DFT results

Compound	Space group	Case	Functional	Static k value
MgSr2P2	Cmc21	-	PBEsol	15.1
ZrSr6O8	Fm-3m	uniaxial strain ∥ [111]: +4.5%	PBEsol	17.1